DFT results

- Mo(110) with 0.9 Cl per nm² on its terrace, etch step *MoO2Cl + *Cl → MoO2Cl2(g) (the Mo is an adatom, and takes Cl from the terrace), 1.12 nm² cell: r2SCAN+rVV10 (remark: not checked against measurements) reaction energy to the separated products 6.08 eV, reaction energy to the adsorbed products, before desorption 0.66 eV, reaction energy of the product desorption step 5.42 eV, reaction energy to the adsorbed product in its most stable configuration found 0.51 eV, desorption energy of the gaseous product relative to its most stable adsorbed state found 5.57 eV
- F in place of one Pd atom 2.3 Å below the Pd(111) surface: RPBE on rescaled rev-vdW-DF2 geometries (remark: the same calculation in rev-vdW-DF2 missed its lab check on pure metals) substitution energy of F for Pd (F referenced to gas-phase HF minus ½ H2, Pd to solid Pd) 2.90 eV, impurity segregation energy, E(this site) − E(same site type 4.5 Å deep) 0.03 eV
- H3PO4-induced scission of the Ge–O linkage of Ge(OH)3-OH in the aqueous phase, 3 additional explicit waters, etchant concentration 1 mol/L, associative mechanism, alternative to the lowest-energy path located: r2SCAN-D4/SMD//B3LYP-D4 (remark: this method missed its lab check) ΔG‡ at 25 °C (maximum rise in G from the reactants or any prior minimum) 33.9 kJ/mol
- reaction Mo(cyclo[CCHCHCHCH])(Cp)* → Mo(Cp)* + cyclo[CCHCHCHCH]* on Si-terminated Mo3Si(110): harmonic transition-state theory on r2SCAN+rVV10//rev-vdW-DF2 (remark: the same calculation in rev-vdW-DF2 missed its lab check on barriers) 200 °C forward rate constant, log10(k/s⁻¹) 2.3, 300 °C forward rate constant, log10(k/s⁻¹) 4.2, 400 °C forward rate constant, log10(k/s⁻¹) 5.6, log10(k_rev/s⁻¹) at 300 °C, per site at unit coverages 1.7
- Ta(NMe2)5 adsorbed on bare Cu(111), molecular adsorption, coverage 0.67 nm⁻²: r2SCAN+rVV10 (remark: this method missed its lab check) adsorption energy (negative if bound) -1.24 eV
- adsorbed Pt cluster of size n = 5 on an isolated MoS2 monolayer with a 1/16 fraction of S vacancies in its top S plane, lowest-energy structure found, unreacted with the surface: DFT-PBEsol (remark: the same calculation in r2SCAN+rVV10 missed its lab check; each separated part has a vacancy of its own) Eb = [n E_adatom/slab − E_cluster/slab − (n − 1) E_slab]/n -1.13 eV, dissociation energy for loss of one atom as an isolated adatom -1.53 eV, E_3 + E_2 − EN (adsorbed clusters, N the total number of atoms) -0.22 eV
- the gas-phase dissociative ionization e⁻ + Mo(CO)2 → Mo(CO) + CO⁺ + 2 e⁻: CCSD(T)//ωB97X-D3(BJ) (remark: not checked against measurements; a ground state's spin is unsure) thermodynamic energy threshold E_thr at 0 K 15.74 eV
- SH/H-terminated Ge(100)-(2×1), one SH and one H per dimer, with the SH groups all on one side of the row, etch step (*Ge)2(*GeH)Ge(SH) + HF(g) + HF(g) → (*Ge)2(*GeH)GeF + HF(g) + H2S(g) (HF replacing SH, with a second HF as the proton's relay), at a site where one Ge atom starts bonded to S at 2.26, Ge at 2.45, Ge at 2.46, Ge at 2.50 Å, 1.28 nm² cell: RPBE//r2SCAN+rVV10 (remark: r2SCAN+rVV10 missed its lab check on barriers) E(TS) − E(adsorbed state) 0.89 eV, saddle-point energy relative to the separated reactants 0.51 eV, backward barrier from the adsorbed product state 0.41 eV, effective activation energy Ea,eff (largest uphill climb from any state to a later one, desorption included) 0.89 eV
- amorphous InGaZnO4, 12 O atoms (those within 4 Å of the defect) at interstitial H (charge -1; as H on metal; nearest metals Ga at 1.6 Å, Zn at 1.8 Å, Zn at 2.9 Å, Zn at 3.2 Å and Zn at 3.3 Å): DFT-r2SCAN (remark: not checked against measurements; a learned potential made the glass; the structure isn't a minimum in HSE06; usually not the lowest form at this charge; without the cell's charged background, about 0.2 eV higher per unit of positive charge) average defect-induced change in the initial-state O 1s binding energy of the same atoms -0.22 eV
- C54 TiSi2 (131) twin boundary with C substituting for Si, 2.74 nm⁻² solute, setting a < b < c: DFT-r2SCAN minimum C-Si distance 1.81 Å, minimum C-Ti distance 2.08 Å, C solute Bader net charge -2.44 e, expansion normal to the boundary relative to the clean boundary 0.02 Å
- uncovered (110) face of tungsten, Si atom (in SiH; bonded to H, and to 3 W of the surface) of reacted SiH4 (split into SiH3 (on W) and H (on W)), surface coverage 0.88 nm⁻²: PBEsol ΔSCF on r2SCAN+rVV10 geometries (remark: not checked against measurements; other products may be lower) Si 2p3/2 BE shift from Si with 4 bonded H neighbors in SiH4 vapor (WF of the adsorbate-free surface added) -2.35 eV
- Al5W [P6_322, No. 182], Cl-for-Al substitution, Al 2b site: DFT-r2SCAN (remark: not checked against measurements) formation energy relative to the most stable Cl site in the extreme Al-rich limit, where a native defect has zero formation energy 1.81 eV, formation energy relative to the most stable Cl site in the extreme W-rich limit, where a native defect has zero formation energy 0.62 eV, ΔEf relative to the most stable Cl site (midpoint chemical potentials) 0.62 eV
- MoP [P-6m2], free-standing 1.12 nm thick (10-10) film, 8 atomic layers, unlike faces with the top one P-terminated, with 9.7 H atoms/nm² adsorbed in an ordered layer on the top face, 300 K, current along [0001], by projection on atomic spheres: DFT-r2SCAN proportion of the total ballistic conductance G_bal in the hydrogen adlayer 0.2 %, fraction of the ballistic conductance carried by layer 1 from the top (P) 1.1 %, fraction of the ballistic conductance carried by layer 2 from the top (Mo) 33.4 %, fraction of the ballistic conductance carried by layer 3 from the top (P) 2.1 %, fraction of the ballistic conductance carried by layer 4 from the top (Mo) 17.4 %, fraction of the ballistic conductance carried by layer 5 from the top (P) 1.0 %
- zinc-blende AlAs [F-43m], interstitial N: DD-RSH-CAM (remark: a lower state may be missing; this method missed its lab check on levels) spectral width of the emission at room temperature (h⁺ capture, initial q = -1) 0.42 eV
- amorphous gallium-zinc oxide (5:1 Ga:Zn), O atom (of a hydroxyl; neighbours Ga at 1.89 Å (which has 5 O), Ga at 1.90 Å (5 O); H at 1.004 Å; 1.0 Å from the defect) at interstitial H (charge +1; as a hydroxyl; nearest metals Zn at 2.4 Å, Ga at 2.6 Å, Ga at 2.6 Å, Zn at 2.8 Å and Zn at 2.8 Å): DFT-r2SCAN (remark: such values missed their lab check; a learned potential made the glass; the sign means little, as η is near 1) ¹⁷O quadrupole coupling constant (C_Q) 5.46 MHz, quadrupole asymmetry parameter η 1
- 4H-SiC [P63mc], Co on C's site, 4H polytype, quasi-cubic (k) C site, charge +1, Co relaxed off the site, like an interstitial beside a vacancy, no free-carrier scattering, 1e20 defects/cm³, averaged over directions: PBEsol (partly with r2SCAN force constants) + T-matrix and Boltzmann transport (remark: the same calculation in r2SCAN missed its lab check on dopants that give free carriers; the defect's scattering is probably a little low; from a small supercell, whose images affect the defect strongly; rough, as a distortion around the defect is nearly unstable) lattice thermal conductivity κL at room temperature including only the force-constant perturbation of the defect 145 W/m·K
- [Ir(OH)2(H2O)4]2+ in water, octahedral, S = 1/2: ωB97M-V/SMD//B3LYP-D4 with no outer waters HOMO energy -10.263 eV, ε_LUMO (orbital may be diffuse) -2.116 eV, continuum solvation free energy ΔG_solv -1017.0 kJ/mol, dipole moment relative to the centre of mass 6.48 D
- Ga,F-codoped polar orthorhombic Hf0.5Zr0.5O2 (Pca2₁) with Ga on 3.12% of cation sites and F on 1.56% of anion sites, zero external stress, single Zr16Hf15GaO63F SQS cell, lowest-lying free (unconstrained) switching path found, 32-f.u. cell: DFT-r2SCAN (remark: not checked against measurements; its saddle is one of uniform reversal) ferroelectric switching barrier 48.2 meV per formula unit
- gaseous Sn(NCO)4⁺, doublet, cation of: tetrakis(isocyanato)tin: ωB97X-D3(BJ) charge on the Sn atom from Hirshfeld population analysis (HPA) 0.95 e, least positive Hirshfeld charge on one isocyanato ligand -0.10 e, most positive Hirshfeld charge on one isocyanato ligand 0.38 e, net Hirshfeld spin population at the Sn site 0.02, lowest Hirshfeld spin population on one isocyanato ligand 0.00, highest Hirshfeld spin population on one isocyanato ligand 0.96
- TS(NbCl5 + SiH4 → Nb(SiH3)Cl4 + HCl, gas-phase silylation), singlet reaction channel: ωB97X-D3(BJ) magnitude of the imaginary vibrational frequency 270 cm^-1, Nb–H bond length (additional bond between the reactants) 2.16 Å, MBO(Nb–H) for the additional bond between reactants 1 and 2 0.13, sum of Hirshfeld charges on the atoms of the first reactant -0.04 e
- In-Ga-Zn oxide (amorphous, 4:2:3 metal atomic ratio), O atom (neighbours Zn at 1.95 Å (which has 4 O), Zn at 1.97 Å (5 O), In at 2.29 Å (6 O), In at 2.52 Å (5 O)), melt-quench model no. 4, without defects, 1 eV smearing, energy calibration from the experimental ZnO peak position: r2SCAN with a full core hole (remark: not checked against measurements; a learned potential made the glass) O K-edge XANES peak height (absolute cross section, peak 1 of 2) 0.88 Mb, peak absorption cross section at the oxygen K edge (2nd peak out of 2) 0.90 Mb
- Σ25 (534)[11-2] symmetric tilt grain boundary in CsCl-type RhAl: PBEsol + Landauer transport (remark: the same calculation in r2SCAN missed its lab check on pure metals' clean boundaries) areal resistance 2.84 fΩ m², average reflection probability R 55.1 %, Landauer–Büttiker conductance per unit area 0.1936 ×10¹⁵ S/m²
- gas-phase dissociative attachment (e + Cu(CO)3 → CO + Cu(CO)2⁻): CCSD(T)//ωB97X-D3(BJ) (remark: not checked against measurements) thermodynamic energy threshold E_thr at 0 K 0.04 eV
- reaction Al(C2H5)2(EtCp)* → Al(C2H5)2* + (EtCp)* on Al/Co-terminated CoAl(110): r2SCAN+rVV10//rev-vdW-DF2 (remark: the same calculation in rev-vdW-DF2 missed its lab check; the energy of spin polarization is rev-vdW-DF2's; the slab's lower magnetic state isn't used) forward activation barrier from the adsorbed reactant 0.69 eV, apparent activation barrier, referenced to the gas-phase reactant -2.92 eV
- gas-phase reaction Ta(vinyl)F4 → TaF4 + vinyl: CCSD(T)//PBE0-D3(BJ) (remark: not checked against measurements) BDE_298 327.5 kJ/mol
- isolated Al2O3(010) slab of 9 cation layers built from the θ phase (C2/m), indices defined for lattice constants 11.8, 2.9, 5.6 Å, nothing adsorbed: r2SCAN+rVV10 (remark: the same calculation in HSE06 missed its lab check; the k-mesh can miss a band edge) ionisation energy I from bulk Ev (mean of top and bottom faces) 7.57 eV
- an isolated pair of neutral F and W atoms, lowest electronic state found, classical scattering by the repulsive part of the potential, W striking F at rest, by laboratory energy: scalar-relativistic r2SCAN (remark: not checked against measurements) Sn at 1068 eV 527 eV Å², Sn at 3203 eV 987 eV Å², Sn at 10677 eV 1760 eV Å², Sn at 32030 eV 2610 eV Å²
- aqueous reaction between the HF2⁻ anion and SiH3-H that breaks the Si–H bond, microsolvated by 3 extra waters, 1 mol/L etchant, associative route: ωB97M-V/C-PCM//B3LYP-D4 (remark: this method missed its lab check; the change with temperature is unreliable) log10 of the reaction rate per bond in 1/s from the Eyring equation at 80 °C with 1 M etchant 1.3
- Hf0.5Zr0.5O2:Y (Pca2₁, 6.25% cation-site substitution, 1.56% of O sites vacant for charge balance), (111)-oriented film at 0% biaxial strain, single Hf15Zr15Y2O63 special quasirandom structure: r2SCAN+rVV10 ECN of O 3.4, average bond distance of O to its bonded neighbors 2.141 Å
- slab model of the tetragonal ZrO2 (112) surface (P42/nmc, free-standing, 8 cation layers), Miller indices referred to a 3.6 × 3.6 × 5.2 Å cell, 1 NH3 adsorbed per 37 Å² surface cell on each side: one-shot HSE06 on r2SCAN+rVV10 orbitals and geometries (remark: not checked against measurements; it may have no barrier to the lower form; only metastable) surface energy σ (mean of both faces, relative to the crystal and free NH3 at 0 K) 0.9 J/m^2, total energy referenced to the bulk monoclinic (P21/c) crystal and isolated NH3 molecules at T = 0 K 364.3 meV per cation, energy of adsorption on the initially bare film, per NH3 (negative when energetically favoured) -1.565 eV
- Hf(CH3)2 adsorbed on Hf/N-terminated HfN(100): RPBE//rev-vdW-DF2 (remark: the same calculation in rev-vdW-DF2 missed its lab check) formation energy w.r.t. Hf(s) + CH4(g) + H2(g) 1.67 eV
- cubic nickel monoaluminide (NiAl) [Pm-3m], Au impurity, Δμi ≤ 0 and vacancy E_f ≥ 0 as the only bounds on the rich limits, no limits from other compounds: RPBE on r2SCAN geometries (remark: the same calculation in r2SCAN missed its lab check) Q (V_Al mechanism, equilibrium, Ni-rich, from the most stable site) 2.73 eV, Q (V_Al mechanism, equilibrium, Al-rich, from the most stable site) 4.85 eV